DFT results

Task: estimate the PBEsol result for Al self-interstitial diffusion along the Σ5(210)[001] symmetric tilt grain boundary of CsCl-type NiAl (remark: not checked against measurements; the defect's lowest form includes an antisite, and might come apart).
Answer: E_segr vs the same defect in bulk NiAl (<0 = bound) -3.84 eV